Simulation summary

Within ωB97X-D3(BJ), the gas-phase ligand-exchange TS for Ti(CH$_3$)I$_3$ + Al(CH$_3$)$_3$ → Ti(CH$_3$)$_2$I$_2$ + Al(CH$_3$)$_2$I (singlet path) is found to have a Ti-I distance (breaking bond) of 2.59 Å, a Ti-I Mayer bond order (breaking bond) of 1.01, a Al-C distance (breaking bond) of 1.98 Å, a Al-C Mayer bond order (breaking bond) of 0.96, a Ti-C distance (forming bond) of 3.16 Å and a Ti-C Mayer bond order (forming bond) of 0.10.